At the DD-RSH-CAM level, interstitial Cl in α-AlF3 (R-3c) (remark: the guest may have taken a host atom's site) shows a distance from the Cl atom to its nearest neighbour, F (charge +3) of 1.54 Å and a distance from the Cl atom to its nearest neighbour, Al (charge -1) of 2.17 Å.
According to DD-RSH-CAM, Cl on F's site in rutile MgF2 (P42/mnm) has a distance from the Cl atom to its nearest neighbour, F (charge +2) of 1.58 Å, a displacement of the Cl atom from the lattice site (charge +2) of 0.85 Å, a distance from the Cl atom to its nearest neighbour, Mg (charge +1) of 2.36 Å, a displacement of the Cl atom from the lattice site (charge +1) of 0.10 Å, a distance from the Cl atom to its nearest neighbour, Mg (charge 0) of 2.26 Å and a displacement of the Cl atom from the lattice site (charge 0) of 0.11 Å.
According to HSE06, an interstitial chlorine atom in fluorite calcium fluoride has a distance from the Cl atom to its nearest neighbour, F (charge +1) of 1.77 Å and a distance from the Cl atom to its nearest neighbour, Ca (charge -1) of 2.57 Å.